{"compound": "amorphous In-Ga oxide (In:Ga = 1:2)", "system": "Ga atom (with a share of the trapped electrons; neighbours O at 1.88, 1.96 and 2.00 Å; nearest metal In at 2.77 Å; 1.57 Å from the defect) at an O vacancy holding one H (charge -1; as H on metal; the missing O was bonded to 3 Ga; nearest metals Ga at 1.6 Å, In at 2.2 Å, Ga at 2.3 Å, Ga at 2.9 Å and Ga at 3.4 Å)", "method": "r2SCAN meta-GGA", "remark": "such values missed their lab check; a learned potential made the glass; metals trap two of the electrons, and in HSE06 such forms are almost never as stable as charge +1", "quadrupole coupling C_Q of ⁷¹Ga [MHz]": 23.8, "field-gradient asymmetry η": 0.62}